* Sr2Pb4O4Br3Cl in P1, no. 1: DFT (LDA) energy of mixing from SrPb2O2Cl2 and SrPb2O2Br2 in the C2/m structure 1.102 meV/atom
* SrPb2O2BrCl in P-1, no. 2: DFT-HSE06 (remark: doubtful: it includes the strain energy of another functional's geometry) energy of mixing from SrPb2O2Cl2 and SrPb2O2Br2 in the C2/m structure 1.169 meV/atom